Simulation summary

r2SCAN predicts that lithium nickel dioxide [#2] has an absolute value of the spin polarization at EF of 100 %.
r2SCAN gives MnCoGe [Pnma] an absolute value of the spin polarization at EF of 84 %.
r2SCAN gives GaMnRh2 [#225] an absolute value of the spin polarization at EF of 0.0 %.
r2SCAN predicts that Pd3Gd [#221] has an absolute value of the spin polarization at EF of 0.0 %.